First-principles data

Cs3OCl (space group Pnma)
functional: PBE
calculated band gap: 1.62 eV

Li2S (space group P-62m)
functional: HSE06
calculated band gap: 3.94 eV